With r2SCAN meta-GGA, we obtain for missing oxygen atom in a low-density amorphous InGaZnO4 network of 5.24 g/cm³ (168-atom supercell, sample 8, E_F at the CBM, referenced to ½O2) (remark: a learned potential made the glass; not checked against measurements) a sum of the lowest formation energy and the long-range migration barrier, charge +2 of 3.93 eV.